First-principles data

At the r²SCAN level, VTaP2 (Imm2) shows a N(E) within ~0.2 eV of EF of 0.215 states/eV per atom and a mean carrier speed at the Fermi energy of 2.667 10⁵ m/s.
At the HISS level, La6As3P (Cm) (+0.5% uniaxial strain along [100]) shows a N(E) within ~0.2 eV of EF of 0.420 states/eV per atom, an E_strain of 0.152 meV/atom and a longitudinal stress in uniaxial tension (+) or compression (−) of 0.289 GPa.
At the HISS level, Pt3Au2 (P-3m1) shows a N(E) within ~0.2 eV of EF of 0.615 states/eV per atom.
According to GFN1-xTB (tight binding), Ge8SiC (Imm2) (-3.6% biaxial strain in the (001) plane) has a N(E) within ~0.2 eV of EF of 0.116 states/eV per atom, an E_strain of 24.26 meV/atom and an avg. in-plane stress (+ = tension) of -5.019 GPa.
According to AM05, Ta4C (I4_1/amd) (on the lattice of V4C) has a N(E) within ~0.2 eV of EF of 0.571 states/eV per atom.
According to HSE, Ru7Rh (P-6m2) has a N(E) within ~0.2 eV of EF of 0.640 states/eV per atom.
According to GGA-PBEsol, CoPSe (Pmn2_1) has a N(E) within ~0.2 eV of EF of 0.091 states/eV per atom, a G_Hill of 106.6 GPa, a VRH-averaged elastic modulus E of 260.8 GPa, a Poisson's ratio (Voigt–Reuss–Hill average) of 0.223, a polycrystalline longitudinal sound velocity of 6.798 km/s and an aggregate shear-wave velocity VS of 4.057 km/s.
At the r²SCAN level, AgCu2Ga (P-6m2) (on the lattice of AgCu2Al) shows a N(E) within ~0.2 eV of EF of 0.205 states/eV per atom and a mean carrier speed at the Fermi energy of 10.51 10⁵ m/s.
At the HSE level, AuAg3In2 (Pm) shows a N(E) within ~0.2 eV of EF of 0.205 states/eV per atom.
According to r²SCAN, Sb3Se2 (R-3m) (-2.4% biaxial strain in the (0001) plane) has a N(E) within ~0.2 eV of EF of 0.572 states/eV per atom and an avg. in-plane stress (+ = tension) of -1.817 GPa.
At the HSE level, WRu3Si4 (R3) (+0.75% shear strain between [11-20] and [1-100]) shows a N(E) within ~0.2 eV of EF of 0.324 states/eV per atom, an E_strain of 0.320 meV/atom and a tangential stress of 1.027 GPa.
According to SOGGA11, VCrB2 (Amm2) (at 10 GPa) has a N(E) within ~0.2 eV of EF of 0.588 states/eV per atom and a mean carrier speed at the Fermi energy of 3.297 10⁵ m/s.